First-principles data

borosilicate glass (Si30B8O72 model, Si:B = 15:4), reaction Si-O + NH3 → Si-NH2 + H-O of one molecule with one Si-O bond, at one 1.63 Å bond picked for a low transition state and for a low product, with the attacked Si bonded to 4 O, and the leaving O to 1 B and 1 Si at an angle of 137° to the bond, in the product | r2SCAN+rVV10 (remark: the glass is a bond-switching model) | distance from the attacked Si to the leaving O: 2.99 Å | distance from the attacked Si to the molecule's N: 1.72 Å | distance from the molecule's N to the transferred H: 1.71 Å | distance from the leaving O to the transferred H: 1.00 Å
glassy SiO2 of low density, reaction Si-O + NH3 → Si-NH2 + H-O of one molecule with one Si-O bond, product of attack on a representative 1.63 Å Si–O bond, attacked Si initially coordinated by 4 O, leaving O by 2 Si at 136° to that bond | r2SCAN+rVV10 (remark: the glass is a bond-switching model) | distance from the attacked Si to the leaving O: 3.54 Å | distance from the attacked Si to the molecule's N: 1.72 Å | distance from the molecule's N to the transferred H: 1.64 Å | distance from the leaving O to the transferred H: 1.00 Å